DFT results

According to r²SCAN+D3(BJ), Li2CdSnS3Se in Cm, monoclinic (remark: doubtful: it includes the strain energy of another functional's geometry) has a formation energy from the elements of -1.04 eV atom⁻¹. At the RPA@r²SCAN level, RhCu2Ga in P4/mmm, tetragonal shows a formation energy from the elements of -0.34 eV atom⁻¹. At the DFT (LDA) level, In3AlSe6 in Cm, monoclinic shows a formation energy from the elements of -0.59 eV atom⁻¹. At the MACE-MPA-0 (machine-learned potential) level, AgIn2 in P6_3/mmc, hexagonal shows a formation energy from the elements of 0.02 eV atom⁻¹. According to PET-OMAD-S (machine-learned potential), CdSiN2 in I-42d, tetragonal has a formation energy from the elements of -0.69 eV atom⁻¹. According to DFT (LDA), RhNi2Al3 in P-3m1, trigonal has a formation energy from the elements of -0.79 eV atom⁻¹. According to DFT-PBEsol, Sc3Rh2Pt in P4/mmm has a formation energy from the elements of -1.07 eV atom⁻¹. At the RPA@r²SCAN level, MgGeP2O8 in C2/m, monoclinic shows a formation energy from the elements of -2.39 eV atom⁻¹. At the DFT-r2SCAN level, TiAlC2 in P4/mmm, tetragonal shows a formation energy from the elements of -0.21 eV atom⁻¹. At the DFT-HSE06 level, Cd3HgSn4Se4 in P3m1 (remark: doubtful: this method may have relaxed the cell to another structure than the given one) shows a formation energy from the elements of -0.22 eV atom⁻¹. At the MACE-MPA-0 (machine-learned potential) level, inverse perovskite Er3InN shows a formation energy from the elements of -1.04 eV atom⁻¹. According to DFT-PBEsol, HfTi5C3N3 in P4mm, tetragonal has a formation energy from the elements of -1.41 eV atom⁻¹. According to SevenNet-l3i5 (machine-learned potential), ZnHfAs2 in R-3m, rhombohedral has a formation energy from the elements of -0.44 eV atom⁻¹. According to DFT-r2SCAN, KInRuH6 in P312 has a formation energy from the elements of -0.19 eV atom⁻¹. According to DFT-r2SCAN, In4NAs2Sb in I-4 has a formation energy from the elements of -0.16 eV atom⁻¹. At the DFT-PBEsol level, HfZr2C2 in R-3m shows a formation energy from the elements of -0.82 eV atom⁻¹. At the DFT-r2SCAN level, Ca2Rh in I4/mcm, tetragonal shows a formation energy from the elements of -0.33 eV atom⁻¹. At the DFT (LDA) level, GeSi9 in Imm2 shows a formation energy from the elements of 0.00 eV atom⁻¹. According to DFT-r2SCAN, Sc2ZrO in P6_3/mmc, hexagonal has a formation energy from the elements of -1.60 eV atom⁻¹. At the SevenNet-l3i5 (machine-learned potential) level, CaPtGa in P6_3/mmc, hexagonal shows a formation energy from the elements of -0.87 eV atom⁻¹. According to DFT-r2SCAN, Al2CO (aluminium monoxycarbide) in I-42d, tetragonal has a formation energy from the elements of -1.44 eV atom⁻¹. At the BEEF-vdW level, Ca2Sn3Al in Cm shows a formation energy from the elements of -0.36 eV atom⁻¹. At the rev-vdW-DF2 level, Na2Cu2ZrO4 in C2/m, monoclinic (remark: doubtful: it includes the strain energy of another functional's geometry) shows a formation energy from the elements of -1.91 eV atom⁻¹. At the DFT-HSE06 level, RbBaAs in F-43m, cubic (remark: doubtful: it includes the strain energy of another functional's geometry) shows a formation energy from the elements of -0.82 eV atom⁻¹. At the LDA+SOC level, CsAlTe2 in Ama2, orthorhombic (remark: doubtful: it includes the strain energy of another functional's geometry) shows a formation energy from the elements of -0.75 eV atom⁻¹. According to DFT-PBEsol, MoPt4 in I4/m has a formation energy from the elements of -0.29 eV atom⁻¹. According to AM05, BaZnCu2P2 in P-3m1, trigonal (remark: doubtful: it includes the strain energy of another functional's geometry) has a formation energy from the elements of -0.44 eV atom⁻¹. At the mBEEF level, Cu2HgSnSe2Te2 in C2, monoclinic (remark: doubtful: it includes the strain energy of another functional's geometry) shows a formation energy from the elements of -0.24 eV atom⁻¹. According to MACE-MPA-0 (machine-learned potential), TaNi6Al in P4/mmm, tetragonal has a formation energy from the elements of -0.43 eV atom⁻¹. According to DFT-HSE06, Al5InAs6 in P-31m, trigonal has a formation energy from the elements of -0.25 eV atom⁻¹. At the DFT-HSE06 level, La4SiGeS2 in I-4m2, tetragonal shows a formation energy from the elements of -1.65 eV atom⁻¹. At the DFT-r2SCAN level, HfZr2N in Immm, orthorhombic shows a formation energy from the elements of -1.02 eV atom⁻¹.